DFT results

| Crystal | Symmetry | System | Method | Result |
|---|---|---|---|---|
| AgPd2Zn | Fm-3m | started as Fm-3m | DFT (PBEsol) | volume 15 Å³ per atom |
| silver copper oxide AgCu2O4 | Imma | biaxially strained by -0.5% in the (010) plane | r2SCAN meta-GGA | volume 13 Å³ per atom |
| NbW3SSe7 | P3m1 | at 1.5 GPa | rev-vdW-DF2 | density of states within about 0.4 eV of the Fermi level 0.244 states/eV per atom |
| intermetallic MgNi8 | I4/mmm | - | r2SCAN meta-GGA | volume 11 Å³ per atom |
| HgCu2SiSe2Te2 | Fmm2 | - | HSE06 hybrid DFT | theoretical band gap 0.8 eV |
| intermetallic LaY5Bi6 | C2/m | uniaxially strained by -2.4% along [100] | BEEF-vdW | density of states within about 0.4 eV of the Fermi level 0.177 states/eV per atom |
| Re3Ir | Pm-3m | +2% biaxial strain in the (001) plane, other dimensions held | PET-OMat-S (machine-learned potential) | energy relative to the unstrained cell 27.79 meV/atom; mean in-plane stress, positive in tension 14.37 GPa |
| PbHg2Zn3Se6 | Pmm2 | on the lattice of CdHg2Zn3Se6 | r2SCAN meta-GGA | theoretical band gap 1.0 eV |